Simulation summary

reaction chd* → cyclo[CH2CHCHCHCHCH]* + H* on Ru(0001) precovered with 9.8 O per nm², 1.02 nm² cell, chd: 1,3-cyclohexadiene by harmonic transition-state theory on optB88-vdW//rev-vdW-DF2 (remark: the same calculation in rev-vdW-DF2 missed its lab check on clean surfaces' barriers; any barrier to entering the layer is left out) -> log10 of the reactive sticking probability at 300 °C, assuming no blocking by the layer 0.0
MoOCl4* → MoOCl3* + Cl* on Mo(110) already carrying 3.6 × 10¹⁴ C2H5/cm², lateral cell area: 1.12 nm² by harmonic transition-state theory on optB88-vdW//rev-vdW-DF2 (remark: the same calculation in rev-vdW-DF2 missed its lab check on clean surfaces' barriers; the layer rearranges into a higher form than its reference, and a lower one may exist; may be too fast, as any rise to the separated fragments isn't counted) -> log10 of the reactive sticking probability at 300 °C, assuming no blocking by the layer 0.0